Computed values

* low-density amorphous InGaZnO₄ (4.75 g/cm³), Ga atom (bonded to 4 O; 2.85 Å from the defect) at interstitial H (charge -1; as a hydroxyl; nearest metals In at 2.7 Å, In at 2.8 Å, In at 2.8 Å, Ga at 2.8 Å and Ga at 2.9 Å): LAK on r²SCAN geometries (remark: such values missed their lab check; a learned potential made the glass; it may ionize in a larger cell; metals trap two of the electrons, and in HSE06 such forms are almost never as stable as charge +1; includes a lasting rearrangement of the glass) NQCC C_Q for Ga-71 -10.4 MHz
* amorphous In-Ga-Zn oxide (In:Ga:Zn = 3:1:1), O atom (bonded to 3 In; 3.46 Å from the defect) at an O vacancy (charge 0; the missing O was bonded to 2 In and 2 Zn; nearest metals In at 1.8 Å, Zn at 2.0 Å, Zn at 2.1 Å, In at 2.4 Å and Zn at 3.2 Å): HSE06 on r²SCAN geometries (remark: such values missed their lab check; a learned potential made the glass) ¹⁷O QCC (C_Q) 6.29 MHz
* ZrSiO₄ with an amorphous structure, reaction Zr-O + H2O → Zr-OH + H-O of one molecule with one Zr-O bond, for one representative 2.12 Å Zr–O bond, attacked Zr coordinated by 7 O, leaving O by 3 Zr, at 109° and 132° to the breaking bond: r²SCAN+rVV10 (remark: barely checked against measurements; a learned potential made the glass; other bonds change too; probably about 0.2 eV too low, to judge by coupled cluster on molecules; the search is unsure in glasses with a metal; the attacked bond doesn't fully break; includes a lasting rearrangement of the glass) reaction barrier measured from the free molecule and the empty glass 0.97 eV
* non-crystalline In–Ga–Zn oxide with [In]:[Ga]:[Zn] = 1:1:2, Zn atom (bonded to 3 O; to 4 O without the defect; 2.50 Å from the defect) at an O vacancy holding one H (charge +1; as H on metal; the missing O was bonded to 1 In and 3 Zn; nearest metals Zn at 1.8 Å, In at 2.1 Å, Zn at 2.3 Å, Zn at 2.5 Å and Zn at 3.6 Å): LAK on r²SCAN geometries (remark: such values missed their lab check; a learned potential made the glass) QCC C_Q for Zn-67 49.0 MHz